Computed values

Calculations on a surface Mo atom (bonded to O, H and 10 Mo; 1.2 Å below the adsorbate-free surface's top heavy atom; one of 2 alike) beside reacted SiH2(NHtBu)2 (split into C8H21N2Si (on O) and H (on Mo)) on Mo(110), with half a layer of O in threefold hollows (2×1) (coverage 0.55 per nm²) with PBEsol ΔSCF on r2SCAN+rVV10 geometries (remark: its lab check passed, but had no case like this; other products may be lower) yield a BE(Mo 3d5/2) relative to the Fermi edge with single-line experimental calibration of 227.95 eV and an EB(Mo 3d5/2) − EB(substrate Mo 3d5/2) of 0.05 eV.